Within HSE06, RbTlCuAuI₄ in C2 (remark: doubtful: the cell and its end members may not have kept one structure) is found to have a ΔE_mix vs. I222 RbTlAu₂I₄ and I222 RbTlCu₂I₄ of -3.260 meV per atom.